DFT results

dissociation of adsorbed Si2H6 to adsorbed SiH3SiH2 and H on Ru(0001) with 2.5 preadsorbed acetylacetonate ligands per nm², 1.59 nm² cell, acac: acetylacetonate / harmonic transition-state theory on r2SCAN+rVV10//rev-vdW-DF2 (remark: the same calculation in rev-vdW-DF2 missed its lab check on clean surfaces' barriers; any barrier to entering the layer is left out) / log10 of the reaction probability per collision from the gas (300 °C, if the layer doesn't block it): 0.0